DFT results

When a boron–iron defect pair (B_Si–Fe_i) in Si (charge 0, spin 3/2, about C3v symmetry, nucleus: Si with 4 Si at 2.35 to 2.36 Å, 4.54 Å from the atom with the most spin, mean of 3 alike) is calculated with HSE (remark: the isotropic part lacks core polarization), the principal ²⁹Si hyperfine value (smallest in size) is -2.14 MHz, the principal ²⁹Si hyperfine value (middle in size) is -2.25 MHz and the principal ²⁹Si hyperfine value (largest in size) is -3.09 MHz.